cubic Mg-Ir-Rh-Al compound MgIrRhAl in #216 was studied in DFT (PBEsol), where its electron-phonon resistivity at 300 K equals 2.5 uOhm cm.